Simulation summary

- orthorhombic Hg4SSe2Te (Pmm2, no. 25): revPBE0 computed band gap Eg 0.29 eV
- hexagonal YPdSi (P6_3/mmc, no. 194): HSE06 hybrid DFT second-order elastic constant C33 77.31 GPa, second-order elastic constant C44 56.86 GPa, Poisson's ratio from the Hill-averaged bulk and shear moduli 0.320, isotropic aggregate VP 4.797 km/s, isotropic aggregate VS 2.467 km/s, θD from elastic constants 306.6 K
- cubic CaSnS3 (Pm-3m, no. 221), P = 12 GPa: SevenNet-0 (machine-learned potential) B0 111 GPa
- cubic Au3SO4F (P-43m, no. 215): TPSS density of states within about 0.2 eV of the Fermi energy 0.442 states/eV per atom